compound	method	remark	segregation energy from the same defect in bulk TaN (negative if bound) [eV]
diffusion of the O interstitial or interstitialcy along the Σ7 (21-30) twin boundary in WC-type TaN	DFT-r2SCAN	not checked against measurements	-4.00